Mo₄NbRu [Cmmm, no. 65] / HISS / electronic density of states near the Fermi level (within about 0.2 eV) 0.561 states/eV per atom